monoclinic CuTcCl6 (C2/m); r2SCAN+rVV10 shifted to the HSE06 gap; refractive index (589 nm, 45° from c): 2.29; refractive index at 589 nm for light polarized almost perpendicular to the bc plane: 2.37; refractive index n at 45° from [010] (λ = 589 nm): 2.49
C20H16N4O16Pr2 (P-1); r2SCAN+rVV10 shifted to the HSE06 gap; refractive index n at 40° from [010] (λ = 589 nm): 1.62; n(589 nm) at 24° from the a axis: 1.87; refractive index (589 nm, 26° from c): 2.02
monoclinic C11H7Cl2NS (P2_1); r2SCAN+rVV10 shifted to the HSE06 gap; n_b(589 nm): 1.77; refractive index (589 nm, 44° from c): 1.92; n(589 nm) at 40° from the a axis: 2.12
triclinic C13H14OS (P-1); r2SCAN+rVV10 shifted to the HSE06 gap; n(589 nm) at 24° from the a axis: 1.60; refractive index n at 48° from [010] (λ = 589 nm): 2.07; refractive index n at 42° from [010] (λ = 589 nm): 2.27
Na2In2GeSe6 (Cc); r2SCAN+rVV10 shifted to the HSE06 gap; n_b(589 nm): 2.45; n(589 nm) at 26° from the a axis: 2.53; refractive index (589 nm, 45° from c): 2.55
rhombohedral K2ScIO6 (R-3m); r2SCAN shifted to the HSE06 gap; n(E ⊥ c) at 589 nm: 1.81; refractive index n in the crystallographic c direction at λ = 589 nm: 1.87
monoclinic Rb3Ac2NpS6 (C2/m); r2SCAN+rVV10 shifted to the HSE06 gap; index of refraction at 589 nm for light polarized perpendicular to the ab-plane: 2.08; n(589 nm) at 15° from the a axis: 2.33; refractive index n at 15° from [010] (λ = 589 nm): 2.33
monoclinic Na3Pb2NbS6 (C2/m); r2SCAN shifted to the HSE06 gap; refractive index along the a axis at 589 nm: 1.88; n_b(589 nm): 1.65; index of refraction at 589 nm for light polarized perpendicular to the ab-plane: 2.94
Li4FeSnO6 (C2); r2SCAN+U shifted to the HSE06 gap; refractive index (589 nm, 43° from c): 1.77; n_b(589 nm): 2.00; n(589 nm) at 24° from the a axis: 2.51
CsBa(CO3)F (P-6m2); r2SCAN shifted to the HSE06 gap; n(E ⊥ c) at 589 nm: 1.61; refractive index n in the crystallographic c direction at λ = 589 nm: 1.52
triclinic Gd2W4O15 (P-1); r2SCAN shifted to the HSE06 gap; n(589 nm) at 34° from the a axis: 2.00; refractive index (589 nm, 30° from c): 2.02; refractive index n at 50° from [010] (λ = 589 nm): 2.05
monoclinic SrHfSi2O7 (C2); r2SCAN shifted to the HSE06 gap; refractive index (589 nm, 5° from c): 1.72; n_b(589 nm): 1.75; refractive index at 589 nm for light polarized almost perpendicular to the bc plane: 1.77
monoclinic CaNiSiO4·H2O (Cc); r2SCAN+U shifted to the HSE06 gap; refractive index (589 nm, 49° from c): 1.70; n_b(589 nm): 1.71; n(589 nm) at 39° from the a axis: 1.72
monoclinic Cr(BF4)2 (C2/c); r2SCAN+U shifted to the HSE06 gap; refractive index (589 nm, 25° from c): 1.36; n_b(589 nm): 1.37; n(589 nm) at 47° from the a axis: 1.38
orthorhombic Ba3(BH4)3(BO3) (Cmc2_1); r2SCAN shifted to the HSE06 gap; refractive index along the a axis at 589 nm: 1.65; n_b(589 nm): 1.63; refractive index n in the crystallographic c direction at λ = 589 nm: 1.64
orthorhombic K3LuP2 (Ibam); r2SCAN+rVV10 shifted to the HSE06 gap; refractive index along the a axis at 589 nm: 2.49; n_b(589 nm): 2.54; refractive index n in the crystallographic c direction at λ = 589 nm: 2.66
rhombohedral CoFe3Sb2(PO4)6 (R3); r2SCAN+U shifted to the HSE06 gap; n(E ⊥ c) at 589 nm: 1.90; refractive index n in the crystallographic c direction at λ = 589 nm: 1.91
monoclinic Gd3Al4CmO12 (Pm); r2SCAN shifted to the HSE06 gap; n_b(589 nm): 1.93; refractive index n in the crystallographic c direction at λ = 589 nm: 1.94; refractive index along the a axis at 589 nm: 1.96
monoclinic C8H8O6Zn (C2/c); r2SCAN+rVV10 shifted to the HSE06 gap; n_b(589 nm): 1.75; n(589 nm) at 47° from the a axis: 1.77; refractive index (589 nm, 34° from c): 1.88
LiBSe2 (I-42d); r2SCAN shifted to the HSE06 gap; n(E ⊥ c) at 589 nm: 2.54; refractive index n in the crystallographic c direction at λ = 589 nm: 2.52
monoclinic Cs2K2IrO6 (C2/m); r2SCAN shifted to the HSE06 gap; n_b(589 nm): 1.70; n(589 nm) at 10° from the a axis: 1.97; n (λ = 589 nm, E nearly ⊥ ab): 2.44
delafossite AgCoO2 (R-3m); r2SCAN+U shifted to the HSE06 gap; n(E ⊥ c) at 589 nm: 2.91; refractive index n in the crystallographic c direction at λ = 589 nm: 2.76
NaPuCl5 (C2/c); r2SCAN+rVV10 shifted to the HSE06 gap; n(589 nm) at 35° from the a axis: 1.94; n_b(589 nm): 1.94; refractive index (589 nm, 31° from c): 2.04
C4H10O6Zn (C2/c); r2SCAN+rVV10 shifted to the HSE06 gap; refractive index at 589 nm for light polarized almost perpendicular to the bc plane: 1.49; n_b(589 nm): 1.54; refractive index (589 nm, 4° from c): 1.59